Simulation summary

At the r2SCAN+rVV10 level, (2,4-dimethylpentadienyl)(ethylcyclopentadienyl)ruthenium adsorbed on β-Si3N4(0001) with 6.0 F and 6.0 NH per nm² (adsorbed as the whole molecule, 0.67 per square nanometre) shows a shortest nonbonded distance from adsorbate H to surface F of 2.30 Å, a largest change in Ru-C bond length on adsorption of 0.056 Å and a largest change in C-C bond length on adsorption of -0.013 Å.